Simulation summary

cadmium telluride in F-43m, 60° perfect dislocation, Burgers vector 1/2⟨110⟩, line along ⟨110⟩, glide plane (111), lowest core structure found, dipole array with cores 22 Å apart by DFT (r2SCAN) (remark: not checked against measurements) -> shortest Cd–Te bond in the Cd dislocation core 2.73 Å, d_max(Cd–Te) at the Cd core 3.00 Å, shortest Cd-Cd bond length at the Cd core 2.80 Å, maximum Cd–Cd bond length at the Cd core 2.89 Å